Simulation summary

With HSE06, we obtain for a near-interface V_P-F defect in a pseudomorphic In$_{0.5}$Ga$_{0.5}$As/InP(001) heterostructure (located in InP, interface 1 at a distance of 2.3 Å) (remark: one site in one model; includes a wider rearrangement of the stack; not checked against measurements) a binding energy (positive if bound) relative to a free F atom (charge 0 before and after) of 5.04 eV and a binding energy (positive if bound) relative to a free F atom (Fermi level at the CBM of In0.5Ga0.5As) of 4.89 eV.